DFT results

compound  symmetry  theory  result
GdNbRu2  P4/mmm  r2SCAN  total magnetic moment per atom 1.73 Bohr magnetons per atom
MgHf3N4  Pm-3m  r2SCAN  K0 259 GPa
Ta₄MoMn  P4/mmm  r2SCAN, with independent particles  film k at 193 nm 3.04; film refractive index at 193 nm 1.60
Zn₂SnGeAs₄  I4̄  HSE06, intrinsic part, bands filled at 300 K  σSH (HSE06) 0 ħ/e S/cm; unconventional spin Hall conductivity (HSE06, spin polarisation along the spin flow) 0 ħ/e S/cm